Calculated properties

We ran GLLB-SC on Pb substituting for Sr in cubic SrTiO3 (Pm-3m) (1 in 7) and found that its calculated widest gap near the Fermi level is 3.979 eV and its calculated gap between filled and empty levels is 3.979 eV. Experiment gives undoped SrTiO3 (Pm-3m) a band gap of 3.2 eV (bulk).
We ran DFT-HSE06 on a Ti_Zr^{0} center in HfTiZr2O8 (I-42m) (supercell of 24 atoms) and found that its calculated widest gap near the Fermi level is 4.713 eV and its calculated gap between filled and empty levels is 4.713 eV.
When silver(III) oxide (Fdd2) is calculated with DFT (LDA), the calculated widest gap near the Fermi level is 0.309 eV and the calculated gap between filled and empty levels is 0.309 eV.
When a neutral N vacancy (next to 4 Al and 2 Sc) in Sc2AlN3 (I4/mmm) (30-atom cell) is calculated with DFT-PBE, the calculated widest gap near the Fermi level is 0.416 eV and the calculated gap between filled and empty levels is 0.000 eV.
We ran HSE06+D3(BJ) on a Ga_Si center in 3C-silicon carbide (1/16 substitution) and found that its calculated widest gap near the Fermi level is 1.990 eV, its calculated gap between filled and empty levels is 0.000 eV and its largest spin moment on one atom is 0.072 μB. Experimentally, undoped SiC (β (cubic, 3C), F-43m) has a band gap of 2.3 eV.
We ran GFN1-xTB (tight binding) on SnGe3Si12 (P1) and found that its calculated widest gap near the Fermi level is 0.267 eV and its calculated gap between filled and empty levels is 0.267 eV.
When In2PSb (P-4m2) is calculated with DFT-r2SCAN, the calculated widest gap near the Fermi level is 0.378 eV and the calculated gap between filled and empty levels is 0.378 eV.
We ran PBEsol0 on Ga2MoO6 (P4_2/mnm) and found that its calculated widest gap near the Fermi level is 2.637 eV and its calculated gap between filled and empty levels is 2.637 eV.
We ran DFT-PBEsol on Sc5InN6 (P-3m1) and found that its calculated widest gap near the Fermi level is 0.270 eV and its calculated gap between filled and empty levels is 0.270 eV.
We ran B3LYP on a Va_Li^{0} center in lithium aluminum disulfide (P3m1) (supercell of 36 atoms) and found that its calculated widest gap near the Fermi level is 1.743 eV, its calculated gap between filled and empty levels is 0.907 eV, its net spin moment of the cell is 1 μB and its largest spin moment on one atom is 0.169 μB.
When a Va_O^{0} center (4-fold site) in Hf2ZrTiO8 (I-42m) (supercell of 24 atoms) is calculated with DFT-HSE06, the calculated widest gap near the Fermi level is 2.999 eV and the calculated gap between filled and empty levels is 1.602 eV.
When a Cu_Zn center (site 5 of 5) in Mg2Zn5O7 (R3m) (1/15 substitution) is calculated with DFT-HSE06 (remark: doubtful: the step to a band edge, which was taken from another method's bands, may not hold here), the calculated widest gap near the Fermi level is 2.352 eV and the calculated gap between filled and empty levels is 2.352 eV.
We ran PBE+D4 on MgZnSi2O6 (R3) and found that its calculated widest gap near the Fermi level is 4.604 eV and its calculated gap between filled and empty levels is 4.604 eV.
When CsRbSnI6 (F-43m) is calculated with DFT-PBEsol, the calculated widest gap near the Fermi level is 1.873 eV and the calculated gap between filled and empty levels is 0.000 eV.
We ran DFT-PBE on HfZr3O8 (Pmm2) and found that its calculated widest gap near the Fermi level is 4.149 eV and its calculated gap between filled and empty levels is 4.149 eV.
When coesite (silica) is calculated with DFT-r2SCAN, the calculated widest gap near the Fermi level is 6.516 eV and the calculated gap between filled and empty levels is 6.516 eV. In experiments on SiO2 (phase not stated), the band gap is 9.0 eV (300 K).
When InGaAl2O6 (R3) is calculated with DFT-PBEsol, the calculated widest gap near the Fermi level is 3.186 eV and the calculated gap between filled and empty levels is 3.186 eV.
We ran HSE06@PBE on a Te_Br center in SiPBr (Ima2) (1/10 substitution) and found that its calculated widest gap near the Fermi level is 0.868 eV, its calculated gap between filled and empty levels is 0.868 eV, its net spin moment of the cell is 1 μB and its largest spin moment on one atom is 0.176 μB.
When Al3PAs2 (I-4m2) is calculated with B3LYP, the calculated widest gap near the Fermi level is 2.790 eV and the calculated gap between filled and empty levels is 2.790 eV.
We ran optB88-vdW on a neutral N vacancy (next to 1 In and 5 Sc) in Sc3In2N5 (C2/m) (30-atom cell) and found that its calculated widest gap near the Fermi level is 0.801 eV and its calculated gap between filled and empty levels is 0.000 eV.
When a Ta_Nb center (site 2 of 2) in NaLiNb2O6 (R3) (1/8 substitution) is calculated with HSE06@PBE, the calculated widest gap near the Fermi level is 5.125 eV and the calculated gap between filled and empty levels is 5.125 eV.
When ScIn2Al3N6 (P3m1) is calculated with DFT-HSE06, the calculated widest gap near the Fermi level is 1.796 eV and the calculated gap between filled and empty levels is 1.796 eV.
We ran DFT-r2SCAN on an Au_Zn center in Cd3ZnS3Se (Ima2) (1/4 substitution) and found that its calculated widest gap near the Fermi level is 1.061 eV and its calculated gap between filled and empty levels is 0.000 eV.
We ran DFT (LDA) on a Ti_Tl center in thallium arsenic selenide (R3m) (1/12 substitution) (remark: doubtful: the moment doesn't fit the electron count, so bands are partly filled on this k-mesh) and found that its calculated widest gap near the Fermi level is 0.325 eV and its calculated gap between filled and empty levels is 0.000 eV. In the lab, undoped Tl3AsSe3 (R3m) shows a band gap of 1.3 eV.